Computed values

beta-Si$_3$N$_4$ (10-10) (clean surface), surface N atom (bonded to 3 Si; 2.0 Å below the adsorbate-free surface's top heavy atom; N-Si 1.74 to 1.76 Å) beside intact adsorbed aniline, adsorbate coverage of 0.76 per nm² / HSE06 ΔSCF on r²SCAN+rVV10 geometries (remark: its lab check passed, but had no case like this; at best metastable, as a reacted form is lower; a bond of the surface opens) / E$_B$(N 1s) (adsorbate-free surface E$_{vac}$ = 0, calibrated to one experimental line): 403.07 eV / N 1s chemical shift referenced to the substrate's own N 1s line: -0.52 eV